Calculated properties

r²SCAN-L predicts that Li2TiCl6 (P-31m) (remark: doubtful) has an effective mass of electrons of 4.48 mₑ.
HSE12s gives the Nb-Ir-Ga-Bi compound Nb₂Ir₂GaBi (I-42d, tetragonal) (lattice parameters set to Nb₂Co₂GaBi values) an effective mass of electrons of 0.23 mₑ.
GGA-PBEsol gives Ta2O5 (C2/m) an effective mass of electrons of 0.72 mₑ.
rMGGAC gives B2 strontium monotelluride (external pressure of 1 GPa) an effective mass of electrons of 0.39 mₑ.
GGA-PBEsol predicts that CdZn5S5Se (P3m1) has an effective mass of electrons of 0.15 mₑ.
GGA-PBEsol gives ordered GaSe₀.₅S₀.₅ (P2/m, monoclinic) (+1% axial strain in the [010] direction) an effective mass of electrons of 0.35 mₑ.
rMGGAC predicts that CdTl₂GeO₄ (I-4, tetragonal) (remark: doubtful) has an effective mass of electrons of 0.72 mₑ.
TASK gives the calcium zinc oxide CaZn₂O₃ (Immm, orthorhombic) an effective mass of electrons of 0.35 mₑ.
r²SCAN+D4 predicts that C₇H₄Cl₂O (P2₁, monoclinic) has an effective mass of electrons of 3.79 mₑ.
r²SCAN predicts that Ca2SeF2 (P-3m1) has an effective mass of electrons of 0.59 mₑ.
vdW-DF-cx predicts that CTe₂ (carbon ditelluride) (P4₂/mnm, tetragonal) has an effective mass of electrons of 0.62 mₑ.
GGA-PBEsol gives anosovite-type tritantalum pentanitride (-1.5% axial strain in the [001] direction) an effective mass of electrons of 0.40 mₑ.
SCAN+rVV10 gives the cesium rubidium cobalt oxide CsRb₂CoO₄ (I-4m2, tetragonal) (remark: doubtful) an effective mass of electrons of 2.70 mₑ.
GGA-PBEsol predicts that AuNaCaGeS₄ (C2, monoclinic) has an effective mass of electrons of 0.59 mₑ.
r²SCAN gives the potassium lead tantalum oxide K₂PbTa₂O₇ (I4/mmm, tetragonal) an effective mass of electrons of 0.48 mₑ.
r²SCAN predicts that the lead hafnium zirconium oxide Pb₂HfZrO₆ (P4/mmm, tetragonal) (remark: doubtful) has an effective mass of electrons of 0.29 mₑ.